Calculated properties

tetragonal GaIn₂As₂Sb in #119
functional: DFT (PBEsol)
bulk modulus: 53 GPa